Calculations on cyclo[CH2CH2CH2CH2CH2] adsorbed on Si-terminated C49-TiSi2(021) (axes a < c < b) with r2SCAN+rVV10//rev-vdW-DF2 (remark: the same calculation in rev-vdW-DF2 missed its lab check on binding energies) yield a harmonic Gibbs free energy of adsorption at 10 Pa and 200 °C of 0.75 eV, a harmonic Gibbs free energy of adsorption at 10 Pa and 300 °C of 0.98 eV and a harmonic Gibbs free energy of adsorption at 10 Pa and 400 °C of 1.20 eV. Calculations on AlH2(iPr-amd) adsorbed on Al/Co-terminated CoAl(110) (iPr-amd: N,N'-diisopropylacetamidinate) with r2SCAN+rVV10//rev-vdW-DF2 (remark: the same calculation in rev-vdW-DF2 missed its lab check on binding energies; the slab's lower magnetic state isn't used) yield a harmonic Gibbs free energy of adsorption at 10 Pa and 200 °C of -3.03 eV, a harmonic Gibbs free energy of adsorption at 10 Pa and 300 °C of -2.74 eV and a harmonic Gibbs free energy of adsorption at 10 Pa and 400 °C of -2.45 eV. With rev-vdW-DF2, we obtain for CH₃CH₂CH₂N(CH₃)CH₃ adsorbed on NiSi(111) exposing both Ni and Si atoms (remark: this method missed its lab check on binding energies) a harmonic Gibbs free energy of adsorption at 10 Pa and 200 °C of -0.01 eV, a harmonic Gibbs free energy of adsorption at 10 Pa and 300 °C of 0.27 eV and a harmonic Gibbs free energy of adsorption at 10 Pa and 400 °C of 0.55 eV. Calculations on MoOCl₂/Mo₃Si(110) (Si-terminated) with RPBE//rev-vdW-DF2 (remark: the same calculation in rev-vdW-DF2 missed its lab check on binding energies; some starts fell apart, so it may be short-lived) yield a harmonic Gibbs free energy of adsorption at 10 Pa and 200 °C of -0.73 eV, a harmonic Gibbs free energy of adsorption at 10 Pa and 300 °C of -0.43 eV and a harmonic Gibbs free energy of adsorption at 10 Pa and 400 °C of -0.13 eV.